Simulation summary

iron cobalt nickel nitride (FeCo2NiN) [P4/mmm] was studied in TM, where its magnetic moment equals 1.2 μB per atom.
Within PBEsol, rubidium manganese selenide (RbMnSe2) [I-4m2] is found to have a magnetic moment of 1.0 μB per atom.
Within BEEF-vdW, silver iron tin sulfide (Ag2FeSnS4) [Fmm2] is found to have a magnetic moment of 0.0 μB per atom.
Within r²SCAN, manganese disulfide [Pa-3] is found to have a magnetic moment of 0.3 μB per atom.
Within rVV10, Cl4 Mo1 O1 Tl1 [C2] (biaxially strained by +1.5% in the (100) plane, cell otherwise fixed) is found to have a magnetic moment of 0.1 μB per atom.
C5 Si4 V1 [P3m1] was studied in r2SCAN+SOC, where its magnetic moment equals 0.1 μB per atom.
Within TM, the Gd-Ir-Pt compound GdIr3Pt2 [P6/mmm] is found to have a magnetic moment of 1.1 μB per atom.
rubidium manganese tin sulfide (Rb2MnSnS4) [I-42m] was studied in PBEsol+U, where its magnetic moment equals 0.0 μB per atom.
Within TASK, the Mn-Bi compound Mn2Bi [P4/nmm] (remark: not the ground state) is found to have a magnetic moment of 2.9 μB per atom.
CoMn7 [Fm-3m] (on the lattice of CoNi7) was studied in r²SCAN, where its magnetic moment equals 0.8 μB per atom.
Within PBEsol, the Co-Pt-Ni compound Co4PtNi [P6/mmm] (P = 9 GPa) is found to have a magnetic moment of 1.3 μB per atom.
Within PBEsol, C38-type manganese aluminum germanide (under biaxial strain of -2% in the (110) plane) is found to have a magnetic moment of 0.6 μB per atom. As measured, unstrained MnAlGe (Cu2Sb type, P4/nmm) has a saturation moment per atom of 0.567 μB (spontaneous moment).
Within LDA+U, C15 NdIr2 is found to have a magnetic moment of 1.1 μB per atom. Measurements on it find a saturation moment per atom of 0.533 μB (MgCu2 type, 0 K).
barium molybdenum copper nitride (Ba2MoCuN) [P4/mmm] was studied in LDA, where its magnetic moment equals 0.2 μB per atom.
the Ni-Zn compound Ni3Zn [Pm-3m] was studied in OFR2, where its magnetic moment equals 0.3 μB per atom.
As2 Cr3 O2 Sr2 [I-4m2] was studied in r2SCAN+rVV10, where its magnetic moment equals 0.3 μB per atom.
Within LDA, Mg2 Mn2 S3 Te1 [Pm] is found to have a magnetic moment of 0.0 μB per atom.
the Fe-Co-Pt compound FeCo2Pt [P4/mmm] was studied in r2SCAN+SOC, where its magnetic moment equals 1.8 μB per atom.
vanadium(II) bromide [P-3m1] was studied in rVV10, where its magnetic moment equals 1.0 μB per atom.
Within TM, ZrCo2Zn [I4/mmm] (on the lattice of VCo2Zn) is found to have a magnetic moment of 0.0 μB per atom.
nickel gallium germanide (Ni9GaGe2) [P-3m1] was studied in r²SCAN, where its magnetic moment equals 0.1 μB per atom.
Within rev-vdW-DF2+SOC, copper tin chloride (CuSnCl6) [R-3] is found to have a magnetic moment of 0.1 μB per atom.
Within PBEsol+SOC, manganese gallium germanide (MnGaGe) [P4/nmm] is found to have a magnetic moment of 0.7 μB per atom. In the lab, it shows a saturation moment per atom of 0.553 μB (Cu2Sb type).
copper metasilicate [Pmma] (-3% [010] uniaxial strain) was studied in LDA+U (remark: not the ground state), where its magnetic moment equals 0.2 μB per atom.